First-principles data

formula, space group, system, method, remark, result
atomic H adsorbed on a free monolayer of h-BN, -, coverage 0.74 per nm², r2SCAN+rVV10, -, shortest nonbonded distance from H of the adsorbed species to B of the substrate surface 2.60 angstrom
interstitial Cu in a-SiN:H with 20 at.% H, -, "q = +1, EF = Eg/2 above the VBM, average of the lowest-energy sites of all cells", r2SCAN+rVV10 on r2SCAN geometries, not checked against measurements; the glass is a bond-switching model; the glass settled further in some cells; the guest binds to a flaw of the glass in some cells, E_sol (ref. bulk Cu) 1.45 eV; solution energy relative to an isolated Cu atom -2.68 eV
solid Al2(C4H10NO)2(Me)4 (C4H10NO has SMILES CNCCC[O-]), -, "molecular crystal in the P21/c structure, primitive cell of 2 formula units", r2SCAN-D4//rev-vdW-DF2, "the same calculation in rev-vdW-DF2 missed its lab check on differences between like compounds; melting and decomposition are ignored; this method overstates metal-organics' vapor pressures, on average over tenfold", log₁₀(P_sat/Pa) at 25 °C -3.7; log₁₀(P_sat/Pa) at 100 °C 0.4; log₁₀(P_sat/Pa) at 150 °C 2.4; log₁₀(P_sat/Pa) at 200 °C 3.9; subl. temp. (VP = 1 mmHg) 416 K
dissociation of MoO2Cl(NH2)⁻ into MoO2(NH2)⁻ and Cl in the gas phase, -, -, ωB97M-V//ωB97X-D3(BJ), not checked against measurements; a structure keeps a stray imaginary mode, ΔE of dissociation at 0 K 4.47 eV
the gas-phase reaction AlCl2(dmp) → AlCl2 + dmp, -, dmp: 3-dimethylaminopropyl, a collision-limit estimate on CCSD(T)//PBE0-D3(BJ), not checked against measurements, "log10 k∞ (s⁻¹), upper bound, 200 °C -30.7; log10 k∞ (s⁻¹), upper bound, 300 °C -21.6; log10 k∞ (s⁻¹), upper bound, 400 °C -15.3"
w-AlN, -, "Ti on the Al site (TiAl), charge q = 0, spin moment 1 μB, orientationally averaged", PBEsol (partly with r2SCAN force constants) + T-matrix and Boltzmann transport, the same calculation in r2SCAN missed its lab check; leaves out scattering by the defect's spin or reorientation; the force constants are rough; sensitive to a small gap between the defect's levels, number density of defects degrading the 300 K lattice thermal conductivity by 10% 4.5e+18 per cm³; number density of defects degrading the 300 K lattice thermal conductivity by 50% 7.9e+19 per cm³
hydroxylated α-Al2O3(0001) slab carrying 15.3 bridging OH groups per square nanometer of surface, -, "C atom (bonded to 3 H and Al) of intact adsorbed AlMeCl2, at a coverage of 0.73/nm²", r2SCAN on r2SCAN+rVV10 geometries, -, atoms-in-molecules (AIM) charge on C in the ground state -0.71 e; Bader charge of C with the core hole (hole charge included) -1.38 e; extra electrons in the adsorbate's Bader volumes with the core hole relative to the ground state (overestimate of charge transfer) 0.09
a-InGaZnO (In:Ga:Zn = 1:3:2), -, "Ga atom (bonded to 4 O at 1.80 to 1.88 Å) (the lower in coupling of 2 such), defect-free, melt-quenched sample 5", LAK on r2SCAN geometries, such values missed their lab check; a learned potential made the glass, ⁷¹Ga C_Q -17.2 MHz
wurtzite GaN, -, "Ca on the Ga site next to Li on the Ga site (CaGa–LiGa), Cs-symmetric defect, net charge -2", r2SCAN, "the defect has a further local mode, which wasn't calculated; further local modes may be missing", average distance between the defect Li atom and 4 neighboring N atoms 2.006 angstrom; net spin magnetic moment 1 μB
CH3I/Mo(111), -, -, detailed balance with unit sticking on rev-vdW-DF2, this method missed its lab check on binding energies, lg(k_des/s⁻¹) at T = 200 °C 3.2; lg(k_des/s⁻¹) at T = 300 °C 5.2; lg(k_des/s⁻¹) at T = 400 °C 6.5
CuAl2, I4/mcm, "free-standing 1.84 nm thick (110) film, 17 atomic planes, both surfaces truncated at the Al plane 1.35 Å above the next Al plane, ordered array of 4.9 F adatoms per nm² on the upper surface, current in the [001] direction at 300 K", RPBE on rescaled r2SCAN geometries, not checked against measurements, "ballistic conductance normalised to width 15.4 G₀/nm; ballistic Landauer conductance per cross-sectional area G/A 0.637 ×10¹⁵ S/m²; ballistic conductance per area normalized to the bulk value 0.564; bulk-normalized conductivity (CRTA, same τ as bulk) 0.367; ballistic conductance relative to the clean film along the same crystal direction 0.736"
a-InGaZnO (In:Ga:Zn = 3:1:1), -, "O atom (bonded to 4 In; 3.22 Å from the defect) at an O vacancy holding two H (charge +2; as one H on metal and a hydroxyl; the missing O was bonded to 3 In; nearest metals In at 1.8 Å, In at 2.5 Å, In at 2.7 Å, Zn at 3.3 Å and In at 3.5 Å)", r2SCAN, such values missed their lab check; a learned potential made the glass, ¹⁷O quadrupolar coupling constant C_Q -2.05 MHz; quadrupolar asymmetry parameter ηQ 0.46
transition state of the gas-phase ligand exchange Rh(CH2CHCH2)3 + SiH3N(CH3)2 → Rh(CH2CHCH2)2(N(CH3)2) + SiH3CH2CHCH2, -, "2-step reaction in the singlet state, step 1", ωB97X-D3(BJ), -, Rh–C distance (bond broken in the reaction) 2.30 angstrom; MBO(Rh–C) for the bond broken during the reaction 0.74; Si–N distance (bond broken in the reaction) 1.86 angstrom; MBO(Si–N) for the bond broken during the reaction 0.72; Rh-N bond distance (bond that forms during the reaction) 2.27 angstrom; rhodium-nitrogen bond order from Mayer analysis for the bond that the reaction forms 0.29
clean (100)-oriented TiN surface, -, "F atom (bonded to Hf, and to Ti of the surface; one of 4 alike) of intact adsorbed HfF4, at a coverage of 0.86/nm²", PBEsol ΔSCF on r2SCAN+rVV10 geometries, not checked against measurements, F 1s core-electron binding energy shift (ΔCEBE) relative to F bound to Hf in an isolated HfF4 molecule once the adsorbate-free substrate's work function is added -3.96 eV
a-InGaZnO4, -, "Ga atom (bonded to 4 O; 2.39 Å from the defect) at interstitial H (charge -1; as a hydroxyl; nearest metals Ga at 2.4 Å, Zn at 2.6 Å, In at 2.8 Å, Ga at 3.1 Å and Zn at 3.3 Å)", HSE06 on r2SCAN geometries, "such values missed their lab check; a learned potential made the glass; metals trap two of the electrons, and in HSE06 such forms are almost never as stable as charge +1; includes a lasting rearrangement of the glass", ⁷¹Ga C_Q -25.8 MHz
amorphous In-Ga oxide (In:Ga = 3:1), -, "O atom (of a hydroxyl; neighbours In at 2.18 Å (which has 6 O), In at 2.21 Å (5 O), In at 2.24 Å (6 O); H at 0.988 Å; 0.99 Å from the defect) at interstitial H (charge +1; as a hydroxyl; nearest metals In at 2.5 Å, In at 2.6 Å, In at 2.8 Å, In at 2.9 Å and In at 2.9 Å)", r2SCAN with a full core hole, such values missed their lab check; a learned potential made the glass, O K-edge onset energy relative to that of the same atom in the defect-free cell 2.12 eV; O K-edge XAS spectral centroid relative to that of the same atom in the absence of the defect 1.17 eV
Zr, P6_3/mmc, Re on Zr's site at the I2 stacking fault on (0001), r2SCAN, "not checked against measurements; a lower structure may be missing; may be too low, as whole planes slid", segregation energy at the site closest to the fault plane (negative = bound) -0.022 eV; segregation energy at the lowest-energy site near the fault (negative = bound) -0.373 eV
amorphous In-Ga-Zn oxide (In:Ga:Zn = 2:1:3), -, "O atom (bonded to 1 Ga and 3 Zn at 1.86 to 2.14 Å), defect-free, quenched sample 1", r2SCAN with semicore states, such values missed their lab check; a learned potential made the glass, ¹⁷O quadrupolar coupling constant C_Q -3.37 MHz
monoclinic HfO2, P21/c, Mo on Hf's site, HSE06, -, "d_min(Mo–O), q = -1 2.01 angstrom; off-centre displacement of the Mo atom at charge -1 0.22 angstrom"
Ta, Im-3m, "in tension along [110], other stresses relaxed", r2SCAN, past the first instability in r2SCAN, lateral strain normal to both the tensile axis and [001] at 10% elongation -0.2 %; lateral strain normal to both the tensile axis and [001] at 12.5% elongation -0.1 %; lateral strain normal to both the tensile axis and [001] at 15% elongation -0.6 %; lateral strain normal to both the tensile axis and [001] at 17.5% elongation -1.3 %; lateral strain normal to both the tensile axis and [001] at 20% elongation -2.8 %; lateral strain normal to both the tensile axis and [001] at 22.5% elongation -3.0 %
Ti2GaC MAX phase, P63/mmc, r2SCAN structure, r2SCAN + spin-orbit coupling + Boltzmann transport with a constant mean free path, the same calculation in r2SCAN missed its lab check; the mean Hall coefficient's sign depends on the scattering that is assumed; so anisotropic that a polycrystal's value can lie far from the mean, "ordinary low-field Hall coefficient RH for B ∥ a at 295 K (negative for electrons) 0.315 ×10⁻¹⁰ m³/C; low-field ordinary Hall coefficient RH at 295 K for B ∥ c 2.06 ×10⁻¹⁰ m³/C; ordinary RH at 295 K (low-field limit, directional average, negative if electron-like) 0.897 ×10⁻¹⁰ m³/C"
the gas-phase dissociation SiClBr2I → SiClBr2 + I, -, -, PBE0-D3(BJ)//ωB97X-D3(BJ), not checked against measurements, 0 K bond dissociation energy 2.96 eV
bare Ru(0001), -, "reaction HfCp(NMe2)3 → C11H22HfN3* + H* (by C-H scission; HfCp(NMe2)3 = (cyclopentadienyl)tris(dimethylamido)hafnium) at a full inhibitor layer of N,N-dimethylaniline (bound by PhNMe2 → C8H10N* + ½ H2; 1.9 per nm²), 1.57 nm² cell", r2SCAN+rVV10, "not checked against measurements; a product has no bond to the surface, and might desorb", "ΔE, separated reactants → adsorbed products 0.03 eV"
CoCl2(10-14), -, "reaction Co* + PEt3(g) → Co(PEt3)* at a top Co atom (originally bonded to 5 Cl), 1.49 nm^2 surface supercell", r2SCAN+rVV10, not checked against measurements; another spin state is close in energy, reaction energy ΔE for taking up the ligand -1.64 eV